First-principles data

We ran DFT (r2SCAN) on the La3Pt3Ni(100) surface [Imm2, No. 44] (8.1 Å thick film) and found that its surface energy per unit area is 1.1 J m-2. We ran DFT-PBEsol on Rh3Cu [P-6m2, No. 187] and found that its frequency of the lowest Γ-point optical mode (negative values denote imaginary frequencies) is 93.12 cm-1.